cubic CdIn2S4 (Fd-3m)
functional: DFT (PBE)
crystal density: 4.67 g/cc
decomposition energy (negative if stable): -23 meV atom⁻¹
E_coh: 3.13 eV/atom
experiment: density = 5 g/cm³

tetragonal RbCaBi (P4/nmm)
functional: DFT (PBE)
crystal density: 4.22 g/cc
decomposition energy (negative if stable): -88 meV atom⁻¹
E_coh: 2.45 eV/atom

NaHSO4 (Cc)
functional: r2SCAN+rVV10
crystal density: 2.41 g/cc
decomposition energy (negative if stable): 9 meV atom⁻¹
E_coh: 4.21 eV/atom
experiment: NaHSO4 (P-1): density = 2.4 g/cm³, cohesive energy = 651.4 kcal/mol, or 4.035 eV per atom (standard atomization enthalpy)

BaSrAt4 (Pm)
functional: DFT (r2SCAN)
crystal density: 5.90 g/cc
decomposition energy (negative if stable): 16 meV atom⁻¹

BaCoO2 (P3121)
functional: DFT (r2SCAN)
crystal density: 5.73 g/cc
decomposition energy (negative if stable): 13 meV atom⁻¹
E_coh: 5.12 eV/atom

triclinic Te8IBr (P1)
functional: optB86b-vdW
crystal density: 5.66 g/cc
decomposition energy (negative if stable): 94 meV atom⁻¹

monoclinic Hf5V2O13 (Cm)
functional: DFT (PBE)
crystal density: 7.28 g/cc
decomposition energy (negative if stable): 96 meV atom⁻¹
E_coh: 7.24 eV/atom
N(EF): 0.25 per eV per atom

HfSe2S (Pnma)
functional: r2SCAN+rVV10
crystal density: 6.86 g/cc
decomposition energy (negative if stable): -6 meV atom⁻¹
E_coh: 5.06 eV/atom